* SnZrSr$_{2}$O$_{6}$ [P4/mmm]: DFT (PBE) Voigt–Reuss–Hill shear modulus 87.83 GPa, Young's modulus (Voigt–Reuss–Hill average) 220.2 GPa, c$_{11}$ 263.9 GPa, c$_{12}$ 110.0 GPa, c$_{13}$ 75.76 GPa
* copper chromium disulfide (CuCrS$_{2}$) [P-3m1]: PET-OMat-S (machine-learned potential) formation energy per atom -0.45 eV per atom
* MoZrS4 [Cmmm], at 1 GPa: DFT (PBEsol) cell volume per atom 20.1 A^3/atom
* ordered GaTe$_{0.75}$Se$_{0.25}$ [P-3m1], P-3m1 chemical order, 0% hetero-pairs: PBE+D3(BJ) energy relative to the ordered P3m1 structure -0.033 meV/atom
* ScHgF$_{4}$ [R-3m]: SevenNet-0 (machine-learned potential) compression modulus 72 GPa
* ordered AlSe$_{0.75}$S$_{0.25}$ [P3m1], ε$_{biax}$ = +3% in the (0001) plane, all other strains zero: PBE+D3(BJ) mean nearest-neighbour (NN) spacing 2.451 Å, shortest S–neighbor distance in the first coordination shell 2.388 Å, distance from sulfur to the furthest atom in its first coordination sphere 2.388 Å
* TiNbS$_{4}$, 2D form: DFT (PBE) mean nearest-neighbour (NN) spacing 2.465 Å, separation of the outermost nuclei along the surface normal 3.078 Å, lattice parameter a 3.344 Å, lattice constant b 5.809 Å, ⟨d$_{NN}$⟩ (Ti site, 6-fold coordination) 2.463 Å
* ZnCuTe$_{2}$ [Pmc2$_{1}$]: DFT (PBEsol) mean density of states in a window of roughly ±0.2 eV centred on E$_{F}$ 0.529 states/eV per atom